formula, symmetry, functional, computed band-gap energy [eV], expt.
A-type yttrium oxide, -, GW (G0W0@PBE), 5.7, "Y2O3 (cubic, Ia-3): band gap 5.6 eV"
Sn3MgO4, Amm2, DFT-PBE, 0.9, -